First-principles data

H-doped Σ7 (321)[-111] symmetric tilt grain boundary in fcc Rh (one solute per 0.81 nm² of boundary area) was studied in RPBE (remark: the same calculation in r2SCAN missed its lab check), where its segregation energy from an interstitial site in bulk Rh (negative if bound) (most stable site) equals -0.22 eV.
O at the Rh(111)/TiN(001) coincidence interface (solute on an Rh site, 0.8 Å from the interface, 1.00 nm²/solute, 16:11 matched surface cells, rotated 4.3°, TiN strained by 2.4%/-0.8%) was studied in r2SCAN (remark: not checked against measurements; an idealized interface, with no sites tried inside the TiN), where its segregation energy from an interstitial site in bulk Rh (negative if bound) equals -1.79 eV.